DFT results

Calculations on Na2O6TcW (P2/c) with r2SCAN+U yield a calculated electronic band gap of 1.22 eV.

Calculations on TiNF (P4/nmm) with HSE06 hybrid DFT yield a calculated electronic band gap of 1.59 eV.

Calculations on ILiO4 (Cmmm) with r2SCAN meta-GGA yield a calculated electronic band gap of 1.10 eV.

With HSE06 hybrid DFT, we obtain for CoMnN3P (Cm) a calculated electronic band gap of 2.95 eV.